Calculated properties

Zn2As2O7 in C2/m by r2SCAN+rVV10 → bulk modulus 128 GPa
Nb5AlC2 in Immm, No. 71, (010) surface by r2SCAN → specific surface energy 2.3 J/m²
Cs2Gd6N2Te7 in C2/m, No. 12 by HSE06 → theoretical minimum direct energy gap 1.47 eV
La2HfSe5 in Pnma, No. 62 by HSE06 → theoretical band gap 1.4 eV
wurtzite-derived Zn2SbN3 in Cmc21 by HSE06+D3 → atomic volume 13 Å³/atom
K2NiF4-type Sr2MoO4 by PBEsol → net magnetic moment μ 0.0 μB per atom
AuGeTe in Pca2_1, No. 29 by r2SCAN → modulus of rigidity 25 GPa, Young's modulus E 68 GPa
Sr23Zr4TiO32 in Cmmm, No. 65 by r2SCAN → maximum magnetic moment on an individual atom 1.37 Bohr magnetons, magnetization 0.00 T, energy of the lowest non-ferromagnetic order relative to the ferromagnetic state -1 meV per magnetic atom